Simulation summary

r²SCAN+SOC run on Sr₂Pt₄Si₃ in C2, No. 5 finished: electronic density of states near the Fermi level (within about 0.4 eV) = 0.513 states/eV per atom
EV93 run on VPt₂S₆ in P3̄m1, No. 164 finished: electronic density of states near the Fermi level (within about 0.4 eV) = 0.322 states/eV per atom, near-EF spin polarization = 71.90 %, largest local spin magnetic moment μ_spin = 1.262 μ_B